[r2SCAN+rVV10] a single Ru adatom on Cu(111) with Pb in a quarter of its top layer (remark: the adatom is metastable, as it's lower once it enters or rearranges the surface; functionals disagree on its spin; the added element's arrangement is assumed): nearest-neighbor Cu distance at the lowest-energy site = 2.47 angstrom, Δz from the clean surface's topmost atom, at the most stable binding site = 0.87 angstrom, Bader charge in the most favourable adsorption site = -0.15 e, absolute Hirshfeld spin moment of the adatom at its most stable site = 1.71 μ_B